rev-vdW-DF2 run on AlCl* dissociation to Al* and Cl* on Al-terminated Al3Ti(110) (remark: this method puts whole depositions too far uphill) finished: reaction energy (each species adsorbed separately) = 0.28 eV
HSE06 hybrid DFT run on ZnGaInO4 (P2/m, #10), F interstitial defect complexed with Si incorporated on the Ga sublattice, Ga and Zn ordered in rows, charge +1, spin 1/2, about C1 symmetry, nucleus: O with 1 Ga at 1.82 Å and 1 Zn at 2.00 Å, with the most spin (remark: a lower, rearranged state exists) finished: isotropic ¹⁷O hyperfine coupling a = -43.5 MHz, axial ¹⁷O hyperfine coupling b (A∥ = a + 2b) = -100 MHz, quadrupole coupling eQVzz/h of ¹⁷O = -9.67 MHz, field-gradient asymmetry η = 0.77, net spin on the atom (in its Voronoi cell) = 0.622 electrons, net s spin on the atom (in its PAW sphere) = 0.010 electrons
DFT (PBEsol) run on cubic ZrN, vacancy-mediated O diffusion on the N sublattice, path: the lowest for long-range travel (remark: a rival form or path lies close; not checked against measurements) finished: migration volume (positive if pressure raises the barrier) = 7.1 Å³, slope of the migration barrier with tensile biaxial strain in the (001) plane (minimum over orientations) = -293 meV/%, slope of the migration barrier with tensile biaxial strain in the (001) plane (maximum over orientations) = -140 meV/%, slope of the migration barrier with tensile strain under uniaxial stress along [100] (minimum over orientations) = -124 meV/%, slope of the migration barrier with tensile strain under uniaxial stress along [100] (maximum over orientations) = 4 meV/%
r2SCAN meta-GGA run on amorphous In-Ga oxide (In:Ga = 1:1), In atom (bonded to 5 O; to 4 O without the defect; 3.31 Å from the defect) at an O vacancy (charge +2; the missing O was bonded to 3 In and 1 Ga; nearest metals Ga at 2.0 Å, In at 2.3 Å, In at 2.5 Å, In at 2.7 Å and In at 3.3 Å) (remark: such values missed their lab check, which had only other elements; a learned potential made the glass) finished: quadrupole coupling C_Q of ¹¹⁵In = 259 MHz, field-gradient asymmetry η = 0.42
TASK on r²SCAN+rVV10 geometries run on wurtzite Al0.67Sc0.33N(0001) film sandwiched between Ir-terminated IrAl(001) electrodes under short-circuit conditions, thickness 8 cation layers, zigzag-chain ordering of the minority cation, IrAl in the CsCl structure strained to the film's in-plane lattice, single domain, abrupt interfaces (remark: the same calculation in r2SCAN+rVV10 missed its lab check; the electrode is strained by up to 5.7%; includes any change in the interface's bonding) finished: change in the electron barrier on polarization switching (pointing away from the electrode minus toward it) = 0.51 eV
r²SCAN on HSE06 geometries run on baddeleyite-type HfO2, Au incorporated on the Hf sublattice, charge -2, spin 1/2, about C1 symmetry, nucleus: O with 2 Hf at 1.99 to 2.06 Å and 1 Au at 2.08 Å, 2.08 Å from the atom with the most spin finished: quadrupole coupling eQVzz/h of ¹⁷O = -3.65 MHz, net spin on the atom (in its Voronoi cell) = 0.117 electrons
G0W0@r²SCAN + r²SCAN relaxation energies run on sinoite (Si2ON2), Mg interstitial defect (remark: a lower state may be missing; the carriers may be the host's own; an unsure finite-size correction; the host's gap may be too narrow; the carriers probably lie mostly on the host's atoms; not converged with the cell's size; not checked against measurements) finished: transition level above valence band (+2/0) = 4.81 eV
r²SCAN+rVV10//rev-vdW-DF2 run on the reaction CH2CHCHCH2O* + O* → CH2CHCHCHO* + OH* on Ir(211) (remark: the same calculation in rev-vdW-DF2 missed its lab check) finished: activation barrier from the separately adsorbed reactants = 2.38 eV
RPBE//r²SCAN+rVV10 run on TiN(111) capped with a complete F layer in place of the next N layer, (dimethylamino)trimethylsilane adsorbed, supercell area of 0.93 nm² (remark: not checked against measurements) finished: molecular adsorption energy (negative if bound) = 0.34 eV
r²SCAN+rVV10 run on dimerized Si(100)-(2×1) surface saturated with one H atom per dimer atom, reaction Si-H* + Ru(C6H6)(chd) → Si-Ru(chd)(C6H6·H)* (Ru(C6H6)(chd) = (benzene)(1,3-cyclohexadiene)ruthenium), supercell area of 1.18 nm² (remark: this method missed its lab check on barriers; a higher saddle may lie on the way; a lower path may exist; an unconfirmed saddle) finished: activation barrier (from the adsorbed state) = 0.88 eV, transition-state energy (relative to the separated reactants) = 0.30 eV
r²SCAN+rVV10 run on amorphous Al2O3 with 7.2 OH per nm², reaction Mo(cht)(CO)3 → Mo(cht)(CO)2* + CO (Mo(cht)(CO)3 = tricarbonyl(cycloheptatriene)molybdenum) at a full inhibitor layer of bis(dimethylamino)dimethylsilane (bound by SiMe2(NMe2)2 + H* → SiC4H12N* + C2H7N; 1.8 per nm²), 1.11 nm² cell (remark: not checked against measurements; one patch of a glass that a learned potential made; the slab has a lower form) finished: reaction energy (from the separated reactants to the separated products) = 1.78 eV
r²SCAN+rVV10 run on otherwise H-covered 2×1 Ge(001) under an in-plane strain of −3.0%, reaction Cl* + H* → HCl(g) (recombinative desorption) at neighbouring atoms of two dimers in one row (Ge-Cl and Ge-H), surface supercell of 2.41 nm² finished: zero-point correction to the reaction energy (to the separated products) = -0.06 eV
r²SCAN+rVV10 run on (0001)-oriented β-Si3N4 with 6.0 NH2 and 6.0 NH surface species per nm², band of the antisymmetric N-H stretch of weakly hydrogen-bonded NH2 bonded to Si (the higher in wavenumber of 2 such; one mode per cell) at the reacting site after the step Mo(CO)6 → Mo(CO)5* + CO, simulation cell of 1.5 nm² (remark: the product may have lower forms) finished: mean length of the stretching bonds = 1.009 Å, Cartesian force constant between the bond's two atoms (along the bond) = 42.8 eV/Å², hydrogen-bond length from H to N or O = 2.35 Å
transition-state theory on rev-vdW-DF2//r²SCAN+rVV10 run on clean Ru(0001) surface, reaction [C6H13S]* + RuO4 → [C6H13S]ORuO3* at a full inhibitor layer of hexanethiol (bound by HexSH → C6H13S* + ½ H2; 5.7 per nm²), 1.57 nm² periodic slab, gas held at 10 Pa (remark: not checked against measurements; each molecule is taken to wait as the bound ion; from a constrained structure, not a true saddle; the top may be a constrained point on the way into the layer; with estimated vibrations) finished: log10 of the reverse rate constant in s⁻¹ (250 °C) = 0.0, log10 of the reaction probability per collision (250 °C) = -5.4
r²SCAN+rVV10//rev-vdW-DF2 run on dissociation of cyclo[CH2CH2CHCHCH]* into CpH* and H* on the Rh(211) surface (remark: the same calculation in rev-vdW-DF2 missed its lab check; the slab's lower magnetic state isn't used) finished: activation barrier from the adsorbed reactant = 0.18 eV
rev-vdW-DF2 run on Mo((CH3)3CN)(N(CH3)2)2 adsorbed on Mo(110) finished: net Bader charge on the adsorbate = -0.77 e, work function change on adsorption (one adsorbate per 1.75 nm²) = -1.02 eV, highest harmonic wavenumber of the adsorbate = 3022 cm-1
CCSD(T)//PBE0-D3(BJ) run on gas-phase reaction Al(nPr)Cl2 → AlHCl2 + propene (remark: the same calculation in ωB97M-V missed its lab check) finished: activation enthalpy at 298 K (one step) = 139.7 kJ/mol
RPBE//r²SCAN+rVV10 run on AlF3 in the amorphous phase, ligand transfer F* + Si(CH3)4 → CH3* + SiF(CH3)3, which hands CH3 to a top Al atom (originally bonded to 5 F), cell area 1.39 nm² (remark: r2SCAN+rVV10 missed its lab check on barriers; a lower path may exist; one site of one small amorphous model) finished: activation barrier (from the adsorbed state) = 2.07 eV, transition-state energy (relative to the separated reactants) = 2.07 eV, reverse barrier (from the adsorbed products) = 1.34 eV
B3LYP-D4/C-PCM run on second transition state in the aqueous cleavage of the Si-Si bond of SiHF-Si on an edge of a ten-atom cage cut from silicon and capped with H, as on a (100) face (a cluster model of silicon) by HF2⁻, 3 further explicit waters, etchant at 1 mol/L, associative path; at this point: Si-F forms, Si-Si breaks and 2 H transfers finished: Si-Si distance (bond to the leaving group) = 3.816 Å, magnitude of the imaginary frequency = 121 cm-1, Si-F distance (forming bond) = 2.364 Å, angle between the forming bond and the bond to the leaving group = 92 degrees
DFT (PBEsol) run on CsCl-type AlRu, Pt incorporated on the Al sublattice (remark: not checked against measurements) finished: isotropic principal value of the elastic dipole (positive if it expands the crystal) = 4.4 eV
HSE06 + Boltzmann transport with a constant relaxation time run on Ta3B2 (P4/mbm), r2SCAN structure (remark: the same calculation in r2SCAN missed its lab check on Hall coefficients for a constant mean free path) finished: ordinary weak-field Hall coefficient at 295 K (negative if electron-like) (field along a) = 1.64 ×10⁻¹⁰ m³/C, ordinary weak-field Hall coefficient at 295 K (negative if electron-like) (field along c) = 5.19 ×10⁻¹⁰ m³/C, ordinary weak-field Hall coefficient at 295 K (negative if electron-like) (averaged over directions) = 2.83 ×10⁻¹⁰ m³/C
r2SCAN meta-GGA run on tetragonal rutile SnO2, O self-interstitial, q = 0 finished: Bader charge of O (one atom 3.6 Å from the defect's centre) = -1.27 e, Bader charge of O (one atom 4.0 Å from the defect's centre) = -1.28 e, Bader charge of O (one atom 4.7 Å from the defect's centre) = -1.28 e
ωB97M-V//ωB97X-D3(BJ) run on gaseous PH(OH), name: hydrido(hydroxo)phosphorus finished: P 3p share of the orbital emptied by vertical ionization = 83 %, O 2p share of the orbital emptied by vertical ionization = 16 %, root-mean-square radius of the orbital emptied by vertical ionization = 1.5 Å
harmonic transition-state theory on rev-vdW-DF2 run on MoO(NH3)(OH)* dissociation to MoO(NH3)* + OH* on β-Mo2N(001) (Mo/N termination) (remark: this method missed its lab check on barriers) finished: log10 of the forward rate constant in s⁻¹ (200 °C) = 1.9, log10 of the forward rate constant in s⁻¹ (300 °C) = 3.8, log10 of the forward rate constant in s⁻¹ (400 °C) = 5.0, log10 of the backward rate constant in s⁻¹ (300 °C, per site at unit coverages) = 12.2